Formula & Space group & Method & Remark & Result \\
\hline
In$_5$KS$_8$ & C2/m, monoclinic & GW (G0W0 from r2SCAN) & - & computed band gap 2.52 eV \\
ordered Zr$_{0.5}$Ti$_{0.5}$Co$_2$ & F-43m, cubic & r²SCAN & - & mean Bader basin volume (Zr) 13.4 Å³; mean Bader basin volume (Ti) 10.7 Å³; mean Bader basin volume (Co) 13.8 Å³ \\
K3Sm(PO4)2 & P21/m & r²SCAN & - & elastic constant (C46) -0.8 GPa \\
AlZr$_5$ & Cm, monoclinic & r²SCAN & - & nearest neighbours (Zr–Zr) 2.98 Å; nearest neighbours (Zr–Al) 2.99 Å \\
LiBi & P4/mmm & r²SCAN & - & bulk modulus 38 GPa \\
AlHfFe$_2$ & Fm-3m, cubic & r²SCAN & metallic, and in good metals electrons carry most of the heat & bulk over shear modulus 2.22; longitudinal sound speed 4.62 km/s; transverse sound speed 2.45 km/s; mean sound speed 2.74 km/s; Debye temperature 335 K; minimum lattice thermal conductivity 0.90 W/(m K) \\
CeVO3 & P21/c & r2SCAN+U & - & effective density of valence states at 300 K 8e+20 per cm³; distance to the next valence band of its spin 0.00 eV; distance to the valence top of the other spin 0.60 eV \\
AlZnPt$_2$Y & I-4m2, tetragonal & r²SCAN & - & wavelength (dip in reflectance) 460 nm; reflectance (dip in reflectance) 38 % \\
Pd$_6$SrGe$_4$ & P-6m2, hexagonal & r²SCAN & - & interband ε2 (3 eV) 12; interband ε2 (5 eV) 6.8 \\
Cu$_2$LiSbS$_4$ & I-42m, tetragonal & HSE06 & - & computed band gap 1.25 eV \\
AuAgMgSc & F-43m, cubic & r²SCAN & - & reflectance (450 nm) 43 %; reflectance (550 nm) 52 %; reflectance (633 nm) 55 %; reflectance (650 nm) 58 % \\
AlCuBrCl$_3$ & P1, triclinic & r2SCAN+rVV10 & - & distance to the next valence band 0.01 eV \\